Simulation summary

ordered Ba₀.₅Sr₀.₅Mg₂AuAg (Amm2, orthorhombic) | hybrid DFT (HSE06) | electronic density of states near the Fermi level (within about 0.4 eV) 0.464 states/eV per atom | highest zone-center phonon frequency of the computed cell 251.8 cm-1
Mg₆TiNb₂Pb₃ (C2/m, monoclinic) | DFT (LDA) | electronic density of states near the Fermi level (within about 0.4 eV) 0.735 states/eV per atom
Si2GeP4 (Imma) | DFT-PBEsol | electronic density of states near the Fermi level (within about 0.4 eV) 0.397 states/eV per atom | G_H 22.90 GPa | E_VRH 63.92 GPa | highest zone-center phonon frequency of the computed cell 435.2 cm-1 | excess enthalpy over a mechanical mixture of Fd-3m Ge₃P₄ and Fd-3m Si₃P₄ 22.12 meV atom⁻¹ | Poisson's ratio (Voigt–Reuss–Hill average) 0.395
Ba₄Zn₃AgGe₄ (I-42m, tetragonal) | optB88-vdW | electronic density of states near the Fermi level (within about 0.4 eV) 0.358 states/eV per atom
HfZrMg10 (C2/m) | optB86b-vdW | electronic density of states near the Fermi level (within about 0.4 eV) 0.658 states/eV per atom | excess enthalpy over a mechanical mixture of Cmmm HfMg₅ and Cmmm ZrMg₅ 0.303 meV atom⁻¹
Mg₄Sc₄CoNi (Cmmm, orthorhombic) | DFT (LDA) | electronic density of states near the Fermi level (within about 0.4 eV) 0.702 states/eV per atom | spin polarisation near the Fermi level -2.34 % | maximum site-projected spin moment 0.356 μ_B
LaAlGe (I4₁md, tetragonal) | DFT (r2SCAN) | electronic density of states near the Fermi level (within about 0.4 eV) 0.271 states/eV per atom
TiMo₃S₄Te₄ (P3m1, trigonal), +1% [11-20] uniaxial strain, lateral dimensions fixed | OFR2 | electronic density of states near the Fermi level (within about 0.4 eV) 0.344 states/eV per atom
Hf₆Nb₂CrIn₃ (Cmmm, orthorhombic) | LDA (VWN) | electronic density of states near the Fermi level (within about 0.4 eV) 0.909 states/eV per atom
RuAl (P4/mmm) | hybrid DFT (HSE06) | electronic density of states near the Fermi level (within about 0.4 eV) 0.635 states/eV per atom
MnGaSn (I4mm, tetragonal), biaxially strained by +1% in the (001) plane | DFT-PBEsol | electronic density of states near the Fermi level (within about 0.4 eV) 0.657 states/eV per atom | highest zone-center phonon frequency of the computed cell 209.3 cm-1 | maximum site-projected spin moment 2.636 μ_B | energy relative to the unstrained structure 1.323 meV atom⁻¹ | ⟨σ_∥⟩ (tension positive) 1.271 GPa
InB5P4As2 (P3m1) | DFT-PBEsol | electronic density of states near the Fermi level (within about 0.4 eV) 0.159 states/eV per atom